Compound & Space group & System & measured & Functional & Remark & Result \\
\hline
MnPd₅Si & P4/mmm & +2.4% biaxial strain in the (001) plane & - & PBEsol & - & near-Fermi-level density of states (DOS, window half-width ≈ 0.2 eV) 0.334 states/eV per atom; electron spin polarization in an energy window around EF 18.27 %; max. atomic spin moment ms 3.827 μB; magnetocrystalline anisotropy K per atom (K > 0 for an easy axis) -0.033 meV/atom; uniaxial magnetocrystalline anisotropy constant Ku (positive for easy axis) -0.353 MJ/m³; local orbital moment on the most magnetic species 0.013 μB \\
Mn₂Mo & C2/m & - & - & PBEsol & - & longitudinal sound speed in the polycrystalline material 6.121 km s⁻¹; vt (polycrystal) 2.778 km s⁻¹; Debye temperature ΘD from the average sound velocity 403.5 K \\
Co₄ZnSi₃ & R3 & -2.4% biaxial strain in the (0001) plane & - & SevenNet-l3i5 (machine-learned potential) & - & strain energy 14.01 meV/atom; ⟨σ∥⟩ (tension positive) -8.486 GPa \\
K₂GaH₅ & P4/mmm & - & - & HSE06 & doubtful: two programs disagree under PBEsol & average nearest-neighbor distance 2.016 Å; average distance from the Ga site to its 6 nearest neighbors 1.778 Å \\
SrHfSe3 & Cmcm & - & - & PBEsol & - & average electron effective mass 0.22 m₀ \\
Ni₆PtPd & Cm & - & - & r²SCAN & - & magnetic moment 0.7 Bohr magnetons per atom \\
PbS & Cmcm & at 2 GPa & - & r²SCAN+rVV10 & doubtful & Im(ñ) at 589 nm 0.719 \\
MgGeP2 & I-42d & +3% biaxial strain in the (001) plane, other dimensions held & - & PBEsol & - & E_onset (α = 10 μm⁻¹) 1.946 eV; reflectance at 589 nm 41.82 %; real part of the complex refractive index at 589 nm 4.382; Im(ñ) at 589 nm 1.078; real part of the complex refractive index at 193 nm 1.274; Im(ñ) at 193 nm 2.445 \\
Sn5Ge3O8 & I4mm & - & - & PBEsol & - & atomic volume 16 A^3/atom \\
La₂MnIr₂ & C2/m & - & - & PBEsol & - & cell length a 7.075 Å; unit-cell parameter b 8.807 Å; unit-cell parameter c 4.191 Å; mass density 11.28 g/cm³; average nearest-neighbor distance 2.730 Å; conventional-cell β 126.1 ° \\
Mg₃STe₂ & Imm2 & - & - & r²SCAN & - & Debye temperature ΘD from the average sound velocity 235.9 K \\
BiSb₃P₄Se₄ & P1 & - & - & rVV10 & - & average electron effective mass 0.19 m₀ \\
Ti₆W₅Al & Immm & +1.5% uniaxial strain along [100] & - & EAM (force field) & - & atomic volume 17 A^3/atom \\
SnPo & F-43m & - & - & r²SCAN & - & mass density 5.627 g/cm³; average nearest-neighbor distance 3.155 Å; cell length a 7.286 Å; average distance from the Sn site to its 4 nearest neighbors 3.155 Å \\
AlB₄N₅ & I4̄ & - & - & SevenNet-l3i5 (machine-learned potential) & - & G_Hill 189.2 GPa; VRH-averaged elastic modulus E 467.3 GPa; single-crystal elastic constant C11 512.1 GPa; single-crystal elastic constant C12 155.2 GPa; single-crystal elastic constant C13 203.9 GPa; single-crystal elastic constant C33 497.2 GPa \\
ScF3 & P63/mmc & on the lattice of YF3 & - & LC-ωPBE & - & theoretical Eg 12.2 eV \\
C₆N₆O₃ & P2₁ & at 4 GPa & - & rVV10 & - & atomic volume 11 A^3/atom \\
Cu₂SiSe₄ & I4̄2m & +2.4% biaxial strain in the (110) plane & - & r²SCAN & - & cell length a 5.433 Å; unit-cell parameter c 10.70 Å; mass density 4.958 g/cm³; average nearest-neighbor distance 2.319 Å; minimum first-shell distance around Si 2.289 Å; first-shell Si bond distance (max.) 2.305 Å \\
UNCl & P4/nmm & - & - & PBEsol & doubtful & theoretical Eg 0.0 eV \\
ZnTe & P42/mnm & +3% shear strain between [110] and [001] & unstrained ZnTe (cubic, F-43m): refractive index = 2.99 (at 633 nm) & HSE06 & - & E_onset (α = 10 μm⁻¹) 3.371 eV; reflectance at 589 nm 22.69 %; real part of the complex refractive index at 589 nm 2.819; Im(ñ) at 589 nm 0.003; real part of the complex refractive index at 193 nm 2.166; Im(ñ) at 193 nm 2.266 \\
BaOsGeO₆ & P312 & - & - & HSE06 & doubtful: it includes the strain energy of another functional's geometry & formation energy -1.7 eV/atom \\
BaTaSbO₆ & P312 & - & - & r²SCAN & - & atomic volume 16 A^3/atom \\
SrMgSi4 & P6/mmm & - & - & PBEsol & - & atomic volume 19 A^3/atom \\
Zr2HgAl & Amm2 & - & - & BEEF-vdW & - & theoretical Eg 0.0 eV \\